Computed values

Within r²SCAN, CuFeCoSn2 (Pmma) (remark: doubtful) is found to have an average volume per atom of 16 Å³ per atom.

Within PBEsol, platinum substituting for aluminum in AlSb (F-43m, cubic) (1 in 27) (remark: doubtful) is found to have an energy of substitution of 1.0 eV.

CoCr7 (P4/mmm, tetragonal) (middle pair) was studied in PBEsol (remark: doubtful), where its density of states within about 0.4 eV of the Fermi energy equals 0.899 states/eV per atom, its near-EF spin polarization equals 23.40 %, its total spin moment ms of the cell equals 5.24 μ_B and its maximum atom-resolved spin moment equals 1.056 μ_B.

The (10-11) surface of In (P63/m) (8.2 Å film) was studied in BLYP (remark: doubtful: it includes the strain energy of another functional's geometry), where its specific surface energy equals 0.1 J/m^2. Experimentally, In (I4/mmm) has a mean surface energy of 0.63 J/m² (generally measured just below the melting point).

The (100) face of Cs2MnO4Rb (Imm2, orthorhombic) (6.3 Å film) was studied in HSE06, where its ionization energy equals 4.1 eV.

AsBaMnPRh (C222_1, orthorhombic) was studied in vdW-DF3-opt2, where its calculated band gap equals 0.0 eV.

Within PET-OMat-S (machine-learned potential), Ga substituting for Al (10-fold site) in ScV4Al8 (I4/mmm) (1 in 16) is found to have an energy of substitution of 0.0 eV.

Within LDA, N substituting for O (site 4 of 5) in MgZn4O5 (R3m) (20% N) (remark: doubtful) is found to have a total spin moment ms of the cell of 0.149 μ_B and a maximum atom-resolved spin moment of 0.079 μ_B.

FeO4Se (Pmn2_1, orthorhombic) was studied in PBEsol+DMFT (remark: not the ground state), where its calculated band gap equals 2.3 eV.

Mg9Si5 (P63/m) was studied in LDA, where its density of states within about 0.4 eV of the Fermi energy equals 0.102 states/eV per atom.

Cobalt substituting for calcium in brownmillerite-type Al2Ca2O5 (1 in 8) was studied in PBEsol, where its total spin moment ms of the cell equals 3 μ_B and its maximum atom-resolved spin moment equals 2.510 μ_B.

ordered HgS0.4Se0.4Te0.2 (I-4m2, tetragonal) was studied in Stillinger-Weber (force field), where its average volume per atom equals 28 Å³ per atom.

Within r²SCAN, the (110) face of ordered W0.5Mo0.5Al (P4mm, tetragonal) (11.4 Å film) is found to have a density of states within about 0.2 eV of the Fermi energy of 0.422 states/eV per atom.

Sn2GeSi9 (P1) was studied in HSE06, where its calculated width of the largest electronic gap close to EF equals 0.782 eV and its calculated E_LUMO − E_HOMO equals 0.782 eV.

Within GAM, the (001) surface of TiGe (Cmcm) (16.5 Å film) is found to have an electron work function of 3.7 eV.

Within r2SCAN+D3(BJ), the (110) face of Cu2MgSc (Fm-3m, cubic) (4.5 Å film) is found to have a specific surface energy of 1.6 J/m^2.